Calculated properties

Formula  System  Theory  Remark  Hirshfeld magnetic moment of Hf [μB]  Total magnetization [μB]
isolated Hf atom on substrate-free 1T-HfSe2 single layer with a cross-layer Se vacancy pair on nearest-neighbour top and bottom sites  at the transition state for passing through  r²SCAN+rVV10  the spin state depends on the k-mesh  1.30  2